Computed values

iron(II) molybdate (FeMoO₄) (F4̄3m, #216), neutral Mo-on-Fe antisite (MoFe), 24-atom host supercell, chemical potentials taken from the elemental phases / mBEEF (remark: doubtful: it includes the strain energy of another functional's geometry) / defect formation enthalpy ΔH_f 1.5 eV
gallium phosphide (GaP) (R3̄m, #166), neutral P vacancy (VP), 28-atom cell, P-rich growth conditions / SevenNet-0 (machine-learned potential) / defect formation enthalpy ΔH_f 1.7 eV
Pt₂CaB₂C (I4/mmm, #139), neutral B vacancy (VB), 30-atom host supercell, chemical potentials taken from the elemental phases / optB88-vdW (remark: doubtful: it includes the strain energy of another functional's geometry) / defect formation enthalpy ΔH_f 2.8 eV
Rh3InPbS2 (R-3m), neutral S vacancy, 28-atom cell, from the pure elements / hybrid DFT (HSE06) (remark: doubtful: it includes the strain energy of another functional's geometry) / defect formation enthalpy ΔH_f 2.9 eV
TiNbWRu (Pmmm), neutral Ru-on-W antisite, 32-atom cell, from the pure elements / mBEEF (remark: doubtful: it includes the strain energy of another functional's geometry) / defect formation enthalpy ΔH_f -1.3 eV
Al₂InBP₄ (Pm, #6), neutral Al vacancy (VAl) (site 1 of 2), 32-atom host supercell, chemical potentials taken from the elemental phases / PET-OMat-S (machine-learned potential) / defect formation enthalpy ΔH_f 3.2 eV
InIr₂Sc₄ (R3̄m, #166), neutral Sc vacancy (VSc) (10-fold site), 49-atom host supercell, chemical potentials taken from the elemental phases / DFT (LDA) (remark: doubtful: it includes the strain energy of another functional's geometry) / defect formation enthalpy ΔH_f 2.4 eV
Ge₇C (Imm2, #44), neutral C-on-Ge antisite (CGe) (site 2 of 7), 32-atom cell, C-rich growth conditions / PET-MAD-S 1.6 (machine-learned potential) / defect formation enthalpy ΔH_f 2.5 eV
Hg₂Cd₄Se₃Te₃ (P3m1, #156), neutral Te-on-Se antisite (TeSe) (site 1 of 3), 36-atom host supercell, chemical potentials taken from the elemental phases / DFT (LDA) (remark: doubtful: it includes the strain energy of another functional's geometry) / defect formation enthalpy ΔH_f 0.1 eV
AgCu4Sn (F-43m), neutral Cu vacancy, 24-atom cell, from the pure elements / DFT (r2SCAN) / defect formation enthalpy ΔH_f 0.9 eV
Ga₂In₂As₃Sb (Pmm2, #25), neutral Ga vacancy (VGa) (next to 4 As), 32-atom host supercell, chemical potentials taken from the elemental phases / SCAN+rVV10 (remark: doubtful: it includes the strain energy of another functional's geometry) / defect formation enthalpy ΔH_f 2.7 eV
Pb₄CaS₅ (I4/m, #87), neutral Pb vacancy (VPb), 30-atom host supercell, chemical potentials taken from the elemental phases / AM05 (remark: doubtful: it includes the strain energy of another functional's geometry) / defect formation enthalpy ΔH_f 2.6 eV
Al₄Co₂CuRu (I4/mmm, #139), neutral Cu-on-Ru antisite (CuRu), 32-atom host supercell, chemical potentials taken from the elemental phases / DFT (PBEsol) / defect formation enthalpy ΔH_f 0.9 eV
NiTi₂ (I4/mcm, #140), neutral N in an interstitial position (Nᵢ), 24-atom cell, Ni-rich growth conditions / DFT (PBEsol) (remark: doubtful: a label or description may not fit the structure that was computed) / defect formation enthalpy ΔH_f -2.5 eV
SrCa3Mg4 (P4/mmm), neutral Ca-on-Sr antisite, 32-atom cell, from the pure elements / OFR2 (remark: doubtful: it includes the strain energy of another functional's geometry) / defect formation enthalpy ΔH_f 0.0 eV
SrLaPSe (R3m), neutral Sr-on-La antisite, 28-atom cell, from the pure elements / DFT (r2SCAN) / defect formation enthalpy ΔH_f 2.0 eV